Simulation summary

Q: What does r²SCAN+rVV10 give for orthorhombic CsHoBeS$_{3}$ (Cmcm, No. 63)?
A: The m$_{e}$* along a is 0.29 m₀, the electron effective mass along [010] is 1.3 m₀ and the conduction-band effective mass along c is 1.4 m₀.

Q: What does HSE06 give for rhombohedral Rb$_{4}$K$_{3}$LiBr$_{8}$ (R$\bar{3}$m, No. 166)?
A: The theoretical band gap E$_{g}$ is 5.44 eV.

Task: estimate the HSE06 result for K3SrF7 (Cm).
Answer: theoretical direct band gap 2.68 eV

Task: estimate the r²SCAN result for monoclinic Pd$_{5}$Ge (C2/m, No. 12).
Answer: elastic constant C$_{11}$ 249 GPa, elastic constant C$_{12}$ 144 GPa, elastic constant C$_{13}$ 129 GPa, elastic constant C$_{22}$ 219 GPa, elastic constant C$_{23}$ 152 GPa and elastic constant C$_{33}$ 221 GPa

Q: What does r²SCAN give for rhombohedral Ag$_{3}$Hf$_{3}$S$_{8}$ (R$\bar{3}$m, No. 166)?
A: The lightness in the CIE L*a*b* color space is 59, the CIELAB a* (+ red, − green) is 1, the b* value is -8 and the CIELAB chroma C* is 8.

Task: estimate the r²SCAN result for Mn2AuN (P63/mmc).
Answer: partial DOS of Mn 3d states at E$_{F}$ per eV and Mn atom 0.36, partial DOS of Au 5d states at E$_{F}$ per eV and Au atom 0.093 and partial DOS of N 2p states at E$_{F}$ per eV and N atom 0.28

Task: estimate the r²SCAN+rVV10 result for cubic Cs$_{2}$LiAmAt$_{6}$ (Fm$\bar{3}$m, No. 225).
Answer: shortest Li–At bond length 2.99 angstrom, shortest Am–At bond length 3.15 angstrom and shortest Cs–At bond length 4.34 angstrom

Task: estimate the r²SCAN+rVV10 result for orthorhombic NiVSe$_{3}$ (Ama2, No. 40).
Answer: highest spin moment in any atom-centred sphere 0.88 Bohr magnetons, average spin splitting within 1 eV below the valence band maximum 0.024 eV, avg. spin splitting (CBM to CBM + 1 eV) 0.027 eV, highest degree of spin polarisation of an electric current 10 % and total energy of the lowest non-AM ordering minus that of the lowest AM ordering 0.5 meV per magnetic atom

Task: estimate the r²SCAN result for orthorhombic MgCu$_{5}$Zn$_{2}$ (Immm, No. 71).
Answer: shortest Cu–Zn bond length 2.46 angstrom and shortest Mg–Mg bond length 2.67 angstrom

Task: estimate the r²SCAN result for tetragonal Y$_{3}$Rh$_{2}$B$_{2}$N$_{3}$ (I4/mmm, No. 139).
Answer: zz component of the Rh electric-field-gradient tensor in its principal axis system 14.8 ×10²¹ V/m², (V$_{xx}$ − V$_{yy}$)/V$_{zz}$ at the Rh site 0.00, zz component of the B electric-field-gradient tensor in its principal axis system -1.08 ×10²¹ V/m², (V$_{xx}$ − V$_{yy}$)/V$_{zz}$ at the B site 0.00, absolute value of the nuclear quadrupole coupling constant of boron 1.06 MHz and highest ν$_{NQR}$(B) 0.530 MHz

Task: estimate the r²SCAN result for monoclinic Hf$_{2}$TiNi$_{2}$Pd$_{2}$As$_{4}$ (Pm, No. 6).
Answer: maximum ρλ over the transport axes 253 ×10⁻¹⁶ Ω m²

Q: What does r²SCAN+rVV10 give for Cs4HoY3Se8 (R-3m)?
A: The energy above the convex hull is 1 meV/atom and the mass density is 5.20 g/cm³.

Task: estimate the r²SCAN+rVV10 result for rhombohedral NaYIn$_{2}$Br$_{6}$ (R3, No. 146).
Answer: effective mass of holes in the a–b plane 4.4 m₀ and c-axis hole effective mass 1.9 m₀

Task: estimate the r²SCAN result for monoclinic Li$_{2}$CrTi$_{2}$S$_{6}$ (C2/m, No. 12).
Answer: magnetization M 0.00 μB/atom

Q: What does r²SCAN give for rhombohedral Sc$_{4}$Ni$_{2}$RhCu (R$\bar{3}$m, No. 166)?
A: The elastic constant C$_{11}$ is 186 GPa, the elastic constant C$_{12}$ is 83.8 GPa, the elastic constant C$_{13}$ is 82.3 GPa, the elastic constant C$_{33}$ is 186 GPa, the elastic constant C$_{44}$ is 52.9 GPa and the elastic constant C$_{14}$ is 0.1 GPa.

Task: estimate the r²SCAN+rVV10 result for orthorhombic KCuTiTeSe$_{2}$ (Cmcm, No. 63).
Answer: partial DOS of Cu 3d states at E$_{F}$ per eV and Cu atom 0.064, partial DOS of Ti 3d states at E$_{F}$ per eV and Ti atom 0.36, partial DOS of Te 5s states at E$_{F}$ per eV and Te atom 0.001, partial DOS of Te 5p states at E$_{F}$ per eV and Te atom 0.15 and partial DOS of Se 4p states at E$_{F}$ per eV and Se atom 0.073